hexagonal Zr5Pb3Sb in No. 193 by r²SCAN -> width of the energy window where the principal components of Re ε differ in sign 0.00 eV, C* 5, color coordinate L* 72, a* (redness/greenness) 4, yellowness (b*) -3, lowest principal plasma energy 2.05 eV
hexagonal Na3As in No. 194 by derived from G0W0 from r²SCAN -> computed absolute difference between the G0W0 band gap and 2.3 eV 1.13 eV